Simulation summary

Q: What does mBJ give for HgTl2Cl2 (I4/mmm) (remark: doubtful)?
A: The hole effective mass (harmonic mean over directions) is 1.047 mₑ.

Q: What does DFT-r2SCAN give for A15 Mo3Sn (Pm-3n) (-1.6% biaxial strain in the (110) plane)?
A: The DOS near E$_F$ (about ±0.2 eV) is 0.557 states/eV per atom, the strain energy per atom is 10.89 meV atom⁻¹ and the mean biaxial stress (tension positive) is -6.720 GPa.